- Ca5Au2Cd in I4/mcm: r2SCAN meta-GGA ε_2^inter(0.5 eV) 83, ε_2^inter(0.75 eV) 46, ε_2^inter(1 eV) 35, ε_2^inter(1.25 eV) 26, ε_2^inter(1.5 eV) 16, ε_2^inter(2 eV) 9.3
- LuAgTe2 in No. 164: r2SCAN shifted to the HSE06 gap+SOC long-wavelength refractive index 3.23, high-frequency dielectric constant 10.4, index of refraction at 589 nm 4.12, long-wavelength Δn 0.056, birefringence at 589 nm 0.325, direct optical absorption onset E_onset at 1 μm⁻¹ 1.85 eV
- Ti3InO in No. 221: r2SCAN meta-GGA Ti–O nearest-neighbor distance 2.10 angstrom, Ti–In nearest-neighbor distance 2.97 angstrom
- Fe2Rh6B in No. 225: r2SCAN meta-GGA reflectance at 450 nm 68 %, reflectance at 550 nm 71 %, reflectance at 633 nm 72 %, reflectance at 650 nm 71 %
- Cu2NiPS4 in No. 82: r2SCAN meta-GGA P–S nearest-neighbor distance 2.11 angstrom, Ni–S nearest-neighbor distance 2.22 angstrom, Cu–S nearest-neighbor distance 2.28 angstrom
- Ra2MnCl6 in P21/c: HSE06 hybrid DFT calculated bandgap energy 5.29 eV
- CsLiTiO3 in No. 63: r2SCAN meta-GGA valence-band separation E_v1 − E_v2 0.01 eV
- Sr3Ir2H12 in No. 164: r2SCAN meta-GGA E_f -0.68 eV atom⁻¹
- Ca3C3Se in No. 1: r2SCAN shifted to the HSE06 gap refractive index at 589 nm for light polarized at 29° to a 2.45, refractive index (589 nm, 43° from c) 2.54, principal refractive index at 589 nm (33° from b) 3.74
- cubic ScB12: r2SCAN meta-GGA modulus of elasticity in shear 202 GPa, E-modulus 466 GPa, Poisson ratio 0.15, density 2.86 g/cm³, bulk modulus 224 GPa, universal anisotropy index A^U 0.40 [measured: density 2.836 g/cm³ (cubic, X-ray density)]
- Ca2LaAu in No. 63: r2SCAN meta-GGA m(La) 0.07 μ_B
- MnNi12Zn3 in No. 123: r2SCAN meta-GGA m(Mn) 3.47 μ_B
- Mg2PdCuGa4 in No. 38: r2SCAN meta-GGA elastic constant C44 31.6 GPa, elastic constant C55 52.6 GPa, elastic constant C66 50.0 GPa
- Na2ZnSiO4 in Pna21: r2SCAN meta-GGA Si–O nearest-neighbor distance 1.63 angstrom, Zn–O nearest-neighbor distance 1.93 angstrom, Na–O nearest-neighbor distance 2.23 angstrom
- Y2AuAl2 in No. 12: r2SCAN meta-GGA ε_2^inter(0.5 eV) 64, ε_2^inter(0.75 eV) 47, ε_2^inter(1 eV) 37, ε_2^inter(1.25 eV) 26, ε_2^inter(1.5 eV) 21, ε_2^inter(2 eV) 13
- Ca2Pd3ZnAs4 in No. 115: r2SCAN meta-GGA real relative permittivity (n² − k²) at 633 nm -1.5, imaginary part of the dielectric constant at a wavelength of 633 nm 7.3